Calculated properties

the gas-phase protolysis SiH2I2 + CH3SH → SiH2ISCH3 + HI was studied in PBE0-D3(BJ)//ωB97X-D3(BJ), where its molar reaction enthalpy ΔrH at T = 298 K equals 13.9 kJ/mol. Within PBE0-D3(BJ)//ωB97X-D3(BJ), the gas-phase silylation TaH3Cp2 + SiH4 → TaH3(SiH3)Cp + CpH (remark: not checked against measurements) is found to have a molar reaction enthalpy ΔrH at T = 298 K of 257.6 kJ/mol. the gas-phase reaction Mo(N(CH3)2)4 + Si(OH)(NH2)3 → Mo(OSi(NH2)3)(N(CH3)2)3 + HN(CH3)2 (second reactant: a molecular model of a silanol on nitride; surface modeled: silicon nitride) was studied in PBE0-D3(BJ)//ωB97X-D3(BJ) (remark: not checked against measurements; the new group bends back onto the metal, which a surface may not allow), where its molar reaction enthalpy ΔrH at T = 298 K equals -32.6 kJ/mol. the formation of Al(C2H4)(C2H5)2 and H2 from Al(C2H5)3 and a free H atom via gas-phase abstraction was studied in PBE0-D3(BJ)//ωB97X-D3(BJ), where its molar reaction enthalpy ΔrH at T = 298 K equals -71.2 kJ/mol. the gas-phase reaction Mo(NH2)Cl4 + NH3 → Mo(NH2)2Cl3 + HCl was studied in PW6B95-D3(BJ)//ωB97X-D3(BJ) (remark: the same calculation in ωB97M-V missed its lab check on transition metals' reaction enthalpies), where its molar reaction enthalpy ΔrH at T = 298 K equals 21.2 kJ/mol. the gas-phase abstraction Sc(Me-amd)3 + CH3 → Sc(CH3NC(CH2)NCH3)(Me-amd)2 + CH4 (Me-amd: N,N'-dimethylacetamidinate) was studied in PW6B95-D3(BJ)//ωB97X-D3(BJ) (remark: the same calculation in ωB97M-V missed its lab check on transition metals' reaction enthalpies), where its molar reaction enthalpy ΔrH at T = 298 K equals -40.3 kJ/mol. Within PW6B95-D3(BJ)//ωB97X-D3(BJ), the gas-phase oxidative addition Rh(EtCp)(CO) + HBr → RhH(EtCp)Br(CO) (remark: the same calculation in ωB97M-V missed its lab check on transition metals' reaction enthalpies) is found to have a molar reaction enthalpy ΔrH at T = 298 K of -186.7 kJ/mol. Within ωB97M-V//ωB97X-D3(BJ), the gas-phase ligand exchange WH2Cp2 + AlI3 → WHCp2I + AlHI2 (remark: not checked against measurements) is found to have a molar reaction enthalpy ΔrH at T = 298 K of 49.6 kJ/mol, a Gibbs free energy of reaction at 100 °C and 1 bar of 45.9 kJ/mol, a Gibbs free energy of reaction at 200 °C and 1 bar of 44.7 kJ/mol, a Gibbs free energy of reaction at 300 °C and 1 bar of 43.4 kJ/mol and a Gibbs free energy of reaction at 400 °C and 1 bar of 42.2 kJ/mol. Within PBE0-D3(BJ)//ωB97X-D3(BJ), the gas-phase reaction WOCl3I + HI → WOCl2I2 + HCl (remark: the same calculation in ωB97M-V missed its lab check on transition metals' reaction enthalpies) is found to have a molar reaction enthalpy ΔrH at T = 298 K of 3.3 kJ/mol. the gas-phase reaction of Ga(C2H5)3 with CH3C(O)OH to form Ga(CH3C(O)O)(C2H5)2 by proton transfer and C2H6 elimination was studied in CCSD(T)//ωB97X-D3(BJ), where its molar reaction enthalpy ΔrH at T = 298 K equals -170.3 kJ/mol. Within ωB97M-V//ωB97X-D3(BJ), the gas-phase oxidative addition Mo(CH2CHCHCH2)2 + HCl → MoH(CH2CHCHCH2)2Cl (remark: this method missed its lab check on transition metals' reaction enthalpies; a species has a lower, rearranged form) is found to have a molar reaction enthalpy ΔrH at T = 298 K of -164.3 kJ/mol, a Gibbs free energy of reaction at 100 °C and 1 bar of -102.0 kJ/mol, a Gibbs free energy of reaction at 200 °C and 1 bar of -85.1 kJ/mol, a Gibbs free energy of reaction at 300 °C and 1 bar of -68.1 kJ/mol and a Gibbs free energy of reaction at 400 °C and 1 bar of -51.1 kJ/mol. the gas-phase ligand exchange Ni(dmap)2 + AlH3 → NiH(dmap) + AlH2(dmap) (dmap: 1-dimethylamino-2-propoxide) was studied in ωB97M-V//ωB97X-D3(BJ) (remark: not checked against measurements), where its molar reaction enthalpy ΔrH at T = 298 K equals -64.4 kJ/mol, its Gibbs free energy of reaction at 100 °C and 1 bar equals -90.2 kJ/mol, its Gibbs free energy of reaction at 200 °C and 1 bar equals -97.7 kJ/mol, its Gibbs free energy of reaction at 300 °C and 1 bar equals -105.4 kJ/mol and its Gibbs free energy of reaction at 400 °C and 1 bar equals -113.1 kJ/mol. Within PW6B95-D3(BJ)//ωB97X-D3(BJ), the gas-phase ligand-exchange reaction MoF5 + AlI3 → MoF4I + AlFI2 (remark: not checked against measurements) is found to have a molar reaction enthalpy ΔrH at T = 298 K of -44.7 kJ/mol. Within ωB97M-V//ωB97X-D3(BJ), the gas-phase reaction Rh(C2H5C5H4)(CO)2 + CH3OH → Rh(CH3O)(CO)2 + C2H5C5H5 (EtCpH: 1-ethylcyclopentadiene) (remark: this method missed its lab check on transition metals' reaction enthalpies) is found to have a molar reaction enthalpy ΔrH at T = 298 K of 181.2 kJ/mol, a Gibbs free energy of reaction at 100 °C and 1 bar of 169.5 kJ/mol, a Gibbs free energy of reaction at 200 °C and 1 bar of 166.4 kJ/mol, a Gibbs free energy of reaction at 300 °C and 1 bar of 163.5 kJ/mol and a Gibbs free energy of reaction at 400 °C and 1 bar of 160.6 kJ/mol. Within PBE0-D3(BJ)//ωB97X-D3(BJ), the gas-phase ligand-exchange reaction RhCl(PF3)2 + Al(C2H5)3 → Rh(C2H5)(PF3)2 + Al(C2H5)2Cl (remark: not checked against measurements) is found to have a molar reaction enthalpy ΔrH at T = 298 K of -109.5 kJ/mol. the gas-phase ligand-exchange reaction TaH2(CH3)Cl2 + SiH4 → TaH3Cl2 + SiH3CH3 was studied in PW6B95-D3(BJ)//ωB97X-D3(BJ) (remark: not checked against measurements), where its molar reaction enthalpy ΔrH at T = 298 K equals 2.5 kJ/mol. the gas-phase ligand exchange Ti(N(CH3)2)2Cl2 + AlCl3 → Ti(N(CH3)2)Cl3 + Al(N(CH3)2)Cl2 was studied in PBE0-D3(BJ)//ωB97X-D3(BJ) (remark: not checked against measurements), where its molar reaction enthalpy ΔrH at T = 298 K equals 2.2 kJ/mol. Sb(N(CH3)2)3(g) + N2H4(g) → Sb(N(CH3)2)2(NH2NH)(g) + HN(CH3)2(g) was studied in PBE0-D3(BJ)//ωB97X-D3(BJ), where its molar reaction enthalpy ΔrH at T = 298 K equals 1.3 kJ/mol. Within r2SCAN-D4//ωB97X-D3(BJ), the gas-phase addition RuO4 + GeH4 → RuO2(GeH3O)(OH) (remark: not checked against measurements) is found to have a molar reaction enthalpy ΔrH at T = 298 K of -179.5 kJ/mol. the gas-phase ligand exchange Ru(Me-amd)2(CO)2 + BCl3 → Ru(Me-amd)Cl(CO)2 + BCl2N(C(CH3)(NCH3))(CH3) (Me-amd: N,N'-dimethylacetamidinate) was studied in ωB97M-V//ωB97X-D3(BJ) (ωB97X-V for some structures) (remark: not checked against measurements), where its molar reaction enthalpy ΔrH at T = 298 K equals -27.1 kJ/mol, its Gibbs free energy of reaction at 100 °C and 1 bar equals -38.5 kJ/mol, its Gibbs free energy of reaction at 200 °C and 1 bar equals -42.0 kJ/mol, its Gibbs free energy of reaction at 300 °C and 1 bar equals -45.5 kJ/mol and its Gibbs free energy of reaction at 400 °C and 1 bar equals -49.1 kJ/mol. Within ωB97M-V//ωB97X-D3(BJ), the gas-phase ligand-exchange reaction ReF6 + Zn(C2H5)2 → Re(C2H5)F5 + Zn(C2H5)F (remark: not checked against measurements; strong spin-orbit coupling is left out) is found to have a molar reaction enthalpy ΔrH at T = 298 K of -46.0 kJ/mol, a Gibbs free energy of reaction at 100 °C and 1 bar of -47.6 kJ/mol, a Gibbs free energy of reaction at 200 °C and 1 bar of -48.1 kJ/mol, a Gibbs free energy of reaction at 300 °C and 1 bar of -48.7 kJ/mol and a Gibbs free energy of reaction at 400 °C and 1 bar of -49.2 kJ/mol. the gas-phase reaction MoO2(acac)2 + cyclo[NHSiH2NHSiH2] → MoO2(cyclo[NSiH2NHSiH2])(acac) + Hacac (second reactant: a molecular model of a silazane ring of two Si; surface modeled: silicon nitride; Hacac: acetylacetone (enol), acac: acetylacetonate) was studied in PW6B95-D3(BJ)//ωB97X-D3(BJ) (remark: not checked against measurements; a structure keeps a stray imaginary mode), where its molar reaction enthalpy ΔrH at T = 298 K equals 33.8 kJ/mol. the gas-phase ligand exchange TaH3Cp2 + Al(CH3)3 → TaH2(CH3)Cp2 + AlH(CH3)2 was studied in PW6B95-D3(BJ)//ωB97X-D3(BJ) (remark: not checked against measurements), where its molar reaction enthalpy ΔrH at T = 298 K equals 66.2 kJ/mol. Within CCSD(T)//ωB97X-D3(BJ), the silylation channel of the gas-phase SiBr4 + SiH2Cl2 reaction leading to SiHCl2SiBr3 + HBr (remark: not checked against measurements) is found to have a molar reaction enthalpy ΔrH at T = 298 K of 77.1 kJ/mol.